Formula; Symmetry; System; Theory; Remark; Result
intermetallic TiNb5Mo6; No. 71; neutral antisite Ti on the Mo sublattice (TiMo) (next to 7 Nb and 1 Ti), 24-atom host supercell, chemical potentials taken from the elemental phases; MACE-MPA-0 (machine-learned potential); -; formation energy 0.3 eV
UBN; No. 63; (1 0 0)-oriented surface, 7.1 Å thick film; r2SCAN meta-GGA; -; surface formation energy 2.6 J m-2
nickel silver zinc fluoride Ni2AgZnF8; No. 65; neutral missing F atom (VF) (next to 1 Ag, 1 F and 2 Ni), 24-atom host supercell, chemical potentials taken from the elemental phases; HSE06 hybrid DFT; "not the ground state; doubtful: it includes the strain energy of another functional's geometry"; formation energy 2.2 eV
CaNbO3; R3c; (11-20) surface, 5.6 Å film; r2SCAN meta-GGA; -; work function 2.6 eV
BaSr; P63/mmc; neutral N interstitial, 36-atom cell; r2SCAN meta-GGA; -; mean density of states in a window of roughly ±0.4 eV centred on E_F 1.409 states/eV per atom
strontium trisulfide; No. 41; (1 0 0)-oriented surface, 16.9 Å thick film; MS-B86bl; doubtful: this method may have relaxed the cell to another structure than the given one; EA 3.1 eV
lanthanum bismuth oxide La2BiO2; No. 139; Se atom occupying an O lattice site (SeO), 1/10 substitution; DFT (PBEsol); -; substitutional energy 5.4 eV
rubidium potassium zinc germanide RbKZnGe; No. 38; Sr atom occupying a K lattice site (SrK), 1/8 substitution; DFT (PBEsol); doubtful; "cell spin magnetic moment 0.250 Bohr magnetons; maximum site-projected spin moment 0.015 Bohr magnetons"